DFT results

junction between Hg<sub>x</sub>Mg<sub>1−x</sub>Se (x = 0.125) and CdS<sub>1−x</sub>Se<sub>x</sub> (x = 0.0625) grown on InP(001) by HSE06 + spin-orbit coupling => electron barrier from the first layer into the second -0.630 eV, hole barrier from the first layer into the second 0.032 eV, theoretical first layer's gap 2.630 eV, theoretical second layer's gap 2.033 eV
junction between In<sub>0.8125</sub>Al<sub>0.1875</sub>As<sub>0.5</sub>P<sub>0.5</sub> and In<sub>x</sub>Ga<sub>1−x</sub>As (x = 0.5) grown on InP(001) by HSE06 + spin-orbit coupling => electron barrier from the first layer into the second -0.310 eV, hole barrier from the first layer into the second -0.284 eV, theoretical first layer's gap 1.245 eV, theoretical second layer's gap 0.652 eV
junction between Si<sub>1−x</sub>Ge<sub>x</sub> (x = 0.78125) and Si grown on Ge(001) by HSE06 + spin-orbit coupling => electron barrier from the first layer into the second -0.735 eV, hole barrier from the first layer into the second 0.390 eV, theoretical first layer's gap 0.813 eV, theoretical second layer's gap 0.469 eV
junction between Si<sub>1−x</sub>Ge<sub>x</sub> (x = 0.21875) and Ge grown on Si<sub>0.75</sub>Ge<sub>0.25</sub>(001) by HSE06 + spin-orbit coupling => electron barrier from the first layer into the second 0.370 eV, hole barrier from the first layer into the second -0.810 eV, theoretical first layer's gap 1.023 eV, theoretical second layer's gap 0.583 eV
junction between InAs<sub>1−x</sub>Sb<sub>x</sub> (x = 0.375) and In<sub>x</sub>Al<sub>1−x</sub>Sb (x = 0.5625) grown on In<sub>0.5625</sub>Al<sub>0.4375</sub>Sb(001) by HSE06 + spin-orbit coupling (remark: a layer has next to no gap) => electron barrier from the first layer into the second 1.039 eV, hole barrier from the first layer into the second -0.014 eV, theoretical first layer's gap -0.142 eV, theoretical second layer's gap 0.883 eV
junction between InAs<sub>1−x</sub>Sb<sub>x</sub> (x = 0.0625) and In<sub>x</sub>Ga<sub>1−x</sub>As (x = 0.8125) grown on GaSb(001) by HSE06 + spin-orbit coupling => electron barrier from the first layer into the second 0.014 eV, hole barrier from the first layer into the second -0.001 eV, theoretical first layer's gap 0.208 eV, theoretical second layer's gap 0.221 eV
β-Al1.5In0.5O3/β-AlIn0.25Ga0.75O3 on β-AlIn0.25Ga0.75O3(−201) by a dielectric-dependent hybrid + spin-orbit coupling => electron barrier from the first layer into the second -0.369 eV, theoretical first layer's gap 6.115 eV, theoretical second layer's gap 5.769 eV
junction between YInO<sub>3</sub> and KNbO<sub>3</sub> grown on KNbO<sub>3</sub>(001) by a dielectric-dependent hybrid + spin-orbit coupling (remark: this method failed a lab check: barrier for electrons) => electron barrier from the first layer into the second -1.940 eV
junction between In<sub>x</sub>Ga<sub>1−x</sub>P (x = 0.75) and GaAs grown on GaAs(110) by HSE06 + spin-orbit coupling => electron barrier from the first layer into the second 0.003 eV, hole barrier from the first layer into the second -0.319 eV, theoretical first layer's gap 1.621 eV, theoretical second layer's gap 1.304 eV
junction between MgS<sub>1−x</sub>Te<sub>x</sub> (x = 0.5625) and ZnTe grown on GaSb(001) by HSE06 + spin-orbit coupling => electron barrier from the first layer into the second 0.020 eV, hole barrier from the first layer into the second -0.955 eV, theoretical first layer's gap 2.893 eV, theoretical second layer's gap 1.959 eV
junction between Cd<sub>x</sub>Mg<sub>1−x</sub>Se (x = 0.125) and InAs grown on InAs(110) by HSE06 + spin-orbit coupling (remark: this method failed a lab check: barrier for electrons) => electron barrier from the first layer into the second -1.064 eV
Ge/Zn0.1875Mg0.8125S0.9375Te0.0625 on GaAs(110) by HSE06 + spin-orbit coupling (remark: this method failed a lab check: barrier for electrons) => electron barrier from the first layer into the second 0.324 eV
In0.875Al0.125As0.125Sb0.875/InAs0.0625Sb0.9375 on InAs0.0625Sb0.9375(110) by HSE06 + spin-orbit coupling (remark: a layer has next to no gap) => electron barrier from the first layer into the second -0.014 eV, hole barrier from the first layer into the second -0.033 eV, theoretical first layer's gap 0.051 eV, theoretical second layer's gap 0.004 eV
LaAlO3/Na0.5Ag0.5TaO3 on Na0.5Ag0.5TaO3(001) by a dielectric-dependent hybrid + spin-orbit coupling (remark: this method failed a lab check: barrier for electrons) => electron barrier from the first layer into the second -1.418 eV
junction between β-(Al<sub>x</sub>Ga<sub>1−x</sub>)<sub>2</sub>O<sub>3</sub> (x = 0.625) and β-AlIn<sub>x</sub>Ga<sub>1−x</sub>O<sub>3</sub> (x = 0.25) grown on β-Al<sub>1.25</sub>In<sub>0.25</sub>Ga<sub>0.5</sub>O<sub>3</sub>(010) by a dielectric-dependent hybrid + spin-orbit coupling => electron barrier from the first layer into the second -0.715 eV, theoretical first layer's gap 6.545 eV, theoretical second layer's gap 5.836 eV
junction between Al<sub>x</sub>Ga<sub>1−x</sub>P (x = 0.125) and GaAs<sub>1−x</sub>P<sub>x</sub> (x = 0.4375) grown on Al<sub>0.125</sub>Ga<sub>0.875</sub>P(001) by HSE06 + spin-orbit coupling => electron barrier from the first layer into the second 0.051 eV, hole barrier from the first layer into the second -0.517 eV, theoretical first layer's gap 2.239 eV, theoretical second layer's gap 1.772 eV
junction between AlP and Al<sub>x</sub>Ga<sub>1−x</sub>P (x = 0.25) grown on Al<sub>0.25</sub>Ga<sub>0.75</sub>P(110) by HSE06 + spin-orbit coupling => electron barrier from the first layer into the second 0.466 eV, hole barrier from the first layer into the second -0.438 eV, theoretical first layer's gap 2.208 eV, theoretical second layer's gap 2.236 eV
junction between Sr<sub>0.5</sub>Pb<sub>0.5</sub>Zr<sub>0.75</sub>Hf<sub>0.25</sub>O<sub>3</sub> and LaScO<sub>3</sub> grown on LaScO<sub>3</sub>(001) by a dielectric-dependent hybrid + spin-orbit coupling (remark: this method failed a lab check: barrier for electrons) => electron barrier from the first layer into the second 1.141 eV
junction between GaAs<sub>1−x</sub>Sb<sub>x</sub> (x = 0.6875) and Al<sub>x</sub>Ga<sub>1−x</sub>Sb (x = 0.1875) grown on AlAs<sub>0.125</sub>Sb<sub>0.875</sub>(110) by HSE06 + spin-orbit coupling => electron barrier from the first layer into the second 0.604 eV, hole barrier from the first layer into the second 0.003 eV, theoretical first layer's gap 0.202 eV, theoretical second layer's gap 0.809 eV
junction between Hg<sub>x</sub>Zn<sub>1−x</sub>S (x = 0.5625) and ZnS<sub>1−x</sub>Se<sub>x</sub> (x = 0.5625) grown on GaAs(110) by HSE06 + spin-orbit coupling => electron barrier from the first layer into the second 1.003 eV, hole barrier from the first layer into the second 0.011 eV, theoretical first layer's gap 1.413 eV, theoretical second layer's gap 2.427 eV
junction between Al<sub>0.375</sub>Ga<sub>0.625</sub>P<sub>0.8125</sub>Sb<sub>0.1875</sub> and In<sub>0.1875</sub>Al<sub>0.1875</sub>Ga<sub>0.625</sub>As grown on GaAs(001) by HSE06 + spin-orbit coupling => electron barrier from the first layer into the second -0.081 eV, hole barrier from the first layer into the second -0.191 eV, theoretical first layer's gap 1.608 eV, theoretical second layer's gap 1.336 eV
junction between GaN and In<sub>x</sub>Ga<sub>1−x</sub>N (x = 0.375) grown on In<sub>0.1875</sub>Ga<sub>0.8125</sub>N(10−10) by HSE06 + spin-orbit coupling => electron barrier from the first layer into the second -0.709 eV, theoretical first layer's gap 2.856 eV, theoretical second layer's gap 1.963 eV
junction between La<sub>0.5</sub>Y<sub>0.5</sub>Al<sub>0.5</sub>Sc<sub>0.5</sub>O<sub>3</sub> and SrGeO<sub>3</sub> grown on SrTiO<sub>3</sub>(001) by a dielectric-dependent hybrid + spin-orbit coupling (remark: this method failed a lab check: barrier for electrons) => electron barrier from the first layer into the second -4.370 eV
junction between In<sub>x</sub>Al<sub>1−x</sub>Sb (x = 0.25) and GaAs<sub>1−x</sub>Sb<sub>x</sub> (x = 0.9375) grown on GaSb(001) by HSE06 + spin-orbit coupling => electron barrier from the first layer into the second -0.533 eV, hole barrier from the first layer into the second -0.229 eV, theoretical first layer's gap 1.262 eV, theoretical second layer's gap 0.500 eV
junction between GaP and In<sub>0.1875</sub>Al<sub>0.8125</sub>As<sub>0.625</sub>P<sub>0.375</sub> grown on GaP<sub>0.8125</sub>Sb<sub>0.1875</sub>(001) by HSE06 + spin-orbit coupling => electron barrier from the first layer into the second -0.117 eV, hole barrier from the first layer into the second 0.121 eV, theoretical first layer's gap 1.857 eV, theoretical second layer's gap 1.862 eV
junction between In<sub>0.0625</sub>Al<sub>0.9375</sub>As<sub>0.6875</sub>Sb<sub>0.3125</sub> and In<sub>0.1875</sub>Al<sub>0.8125</sub>As<sub>0.8125</sub>Sb<sub>0.1875</sub> grown on InP(001) by HSE06 + spin-orbit coupling => electron barrier from the first layer into the second 0.037 eV, hole barrier from the first layer into the second 0.103 eV, theoretical first layer's gap 1.551 eV, theoretical second layer's gap 1.690 eV
junction between GaAs and In<sub>0.1875</sub>Al<sub>0.8125</sub>As<sub>0.8125</sub>P<sub>0.1875</sub> grown on GaAs(110) by HSE06 + spin-orbit coupling => electron barrier from the first layer into the second 0.119 eV, hole barrier from the first layer into the second 0.451 eV, theoretical first layer's gap 1.304 eV, theoretical second layer's gap 1.874 eV
junction between InP and In<sub>0.9375</sub>Al<sub>0.0625</sub>As<sub>0.5</sub>P<sub>0.5</sub> grown on InP(001) by HSE06 + spin-orbit coupling => electron barrier from the first layer into the second -0.147 eV, hole barrier from the first layer into the second -0.265 eV, theoretical first layer's gap 1.384 eV, theoretical second layer's gap 0.972 eV
junction between In<sub>0.8125</sub>Al<sub>0.125</sub>Ga<sub>0.0625</sub>As and In<sub>x</sub>Ga<sub>1−x</sub>As (x = 0.75) grown on In<sub>0.9375</sub>Ga<sub>0.0625</sub>P(001) by HSE06 + spin-orbit coupling => electron barrier from the first layer into the second -0.138 eV, hole barrier from the first layer into the second -0.049 eV, theoretical first layer's gap 0.640 eV, theoretical second layer's gap 0.453 eV
junction between GaP<sub>1−x</sub>Sb<sub>x</sub> (x = 0.875) and CdS<sub>1−x</sub>Se<sub>x</sub> (x = 0.375) grown on InP(110) by HSE06 + spin-orbit coupling (remark: this method failed a lab check: barrier for electrons) => electron barrier from the first layer into the second -0.681 eV
junction between GaN and In<sub>0.125</sub>Al<sub>0.25</sub>Ga<sub>0.625</sub>N grown on GaN(0001) by HSE06 + spin-orbit coupling => electron barrier from the first layer into the second -0.082 eV, theoretical first layer's gap 3.223 eV, theoretical second layer's gap 3.202 eV
junction between InAs<sub>1−x</sub>P<sub>x</sub> (x = 0.25) and In<sub>x</sub>Ga<sub>1−x</sub>As (x = 0.8125) grown on InAs<sub>0.5</sub>P<sub>0.5</sub>(001) by HSE06 + spin-orbit coupling => electron barrier from the first layer into the second -0.079 eV, hole barrier from the first layer into the second -0.073 eV, theoretical first layer's gap 0.554 eV, theoretical second layer's gap 0.403 eV